Computed values

With DFT-PBEsol, we obtain for C [Fd-3m] (-0.5% uniaxial strain along [110]) a static dielectric constant of 5.9. As measured, C (diamond, Fd-3m) has a static permittivity of 5.5 (undoped).